We ran PET-OMat-S (machine-learned potential) on Tl2MnCoCl6 [P-3m1] and found that its volume per atom is 27 A^3/atom. We ran MACE-MPA-0 (machine-learned potential) on LuGaO3 [R3c] (remark: without LO-TO splitting) and found that its highest-frequency Γ mode without LO–TO splitting is 615 cm-1. When InGaAl2O6 [R3] is calculated with GGA-PBEsol, the calculated direct gap E_g,dir is 3.002 eV. When ordered Sn0.2Si0.8C [I-4m2] is calculated with LDA (remark: doubtful), the directionally averaged hole effective mass (harmonic mean) is 0.531 m₀. When La3YN [Pm-3m] is calculated with GGA-PBEsol, the volume per atom is 27 A^3/atom. We ran GGA-PBEsol on pyrochlore In2Mn2O7 (ferromagnetic) and found that its net magnetization is 0.5 μB per atom. We ran GGA-PBEsol on a sheet of SnTiO3 and found that its EA is 3.2 eV. When MgZn4CdO6 [P3m1] (under biaxial strain of +0.8% in the (0001) plane) is calculated with GGA-PBEsol (remark: doubtful: it includes the strain energy of another functional's geometry), the strain energy is 3.838 meV atom⁻¹.